DFT results

BEEF-vdW gives YB6 (Pm-3m) (compare: mixture) a formation energy in BEEF-vdW of -0.397 eV per atom, a spread of the formation energy over BEEF-vdW's ensemble of 0.061 eV per atom, a spread of the energy above the mixture of its competing phases of 39 meV per atom and a share of the ensemble in which it lies below the mixture of its competing phases of 13 %.
BEEF-vdW predicts that CoLiSi₄ (I4/mcm) (compare: mixture) has a formation energy in BEEF-vdW of -0.160 eV per atom, a spread of the formation energy over BEEF-vdW's ensemble of 0.154 eV per atom, a spread of the energy above the mixture of its competing phases of 92 meV per atom and a share of the ensemble in which it lies below the mixture of its competing phases of 16 %.
BEEF-vdW predicts that In₂NiSr (Cmcm) (compare: mixture) has a formation energy in BEEF-vdW of -0.337 eV per atom, a spread of the formation energy over BEEF-vdW's ensemble of 0.082 eV per atom, a spread of the energy above the mixture of its competing phases of 25 meV per atom and a share of the ensemble in which it lies below the mixture of its competing phases of 57 %.
BEEF-vdW gives Ru₂ZnZr (Fm3̄m) (compare: elements) a formation energy in BEEF-vdW of -0.304 eV per atom and a spread of the formation energy over BEEF-vdW's ensemble of 0.077 eV per atom.